First-principles data

Formula & Space group & Method & Remark & Result \\
\hline
Sr3Pb5O8 & Cm & mBEEF & doubtful: it includes the strain energy of another functional's geometry & formation energy per atom -1.83 eV atom⁻¹ \\
MgB2GeO6 & R-3 & GW (G0W0@r²SCAN) & - & calculated electronic band gap 7.66 eV \\